Formula, Symmetry, Theory, Net moment [μB per atom]
RbReO3Cl, P21/m, PBEsol+SOC, 0.0